compound  space group  functional  bulk modulus [GPa]
Hf2Nb2Ti3C7  R-3m  SevenNet-0 (machine-learned potential)  267
CaPd<sub>12</sub>  P6/mmm, #191  GFN1-xTB (tight binding)  127
Mn2FeB2  P4/mbm  DFT-PBEsol  271
AlGa<sub>3</sub>Se<sub>2</sub>S<sub>2</sub>Te<sub>2</sub>  P1, #1  SevenNet-0 (machine-learned potential)  19
CsPdO<sub>6</sub>I  P312, #149  DFT-PBEsol  53
Y<sub>4</sub>CuAg<sub>3</sub>Se<sub>8</sub>  P3m1, #156  MACE-MPA-0 (machine-learned potential)  53
In<sub>2</sub>Au<sub>2</sub>Sn  P2<sub>1</sub>/m, #11  PET-OMAD-S (machine-learned potential)  70
BaNiPtP<sub>3</sub>  P2<sub>1</sub>/c, #14  PET-OMat-S (machine-learned potential)  79
Zr4C3P  R-3m  DFT-PBEsol  206
Ta2CoNi5Al4  I4/mmm  MACE-MPA-0 (machine-learned potential)  180
SrMgAg2Ga2  P-3m1  DFT-PBEsol  58
Hf<sub>3</sub>Zr<sub>3</sub>Al<sub>2</sub>C<sub>2</sub>  Cm, #8  PET-OMat-S (machine-learned potential)  132
Ta<sub>4</sub>NbIr<sub>5</sub>  P4/mmm, #123  PET-OMat-S (machine-learned potential)  257
Sr<sub>2</sub>Bi<sub>2</sub>O<sub>4</sub>BrCl  Pm, #6  MACE-MPA-0 (machine-learned potential)  35
Nb<sub>5</sub>V<sub>3</sub>C<sub>3</sub>N<sub>5</sub>  P3m1, #156  DFT-PBEsol  317
CsRbPdH<sub>4</sub>  I-4m2, #119  DFT-PBEsol  13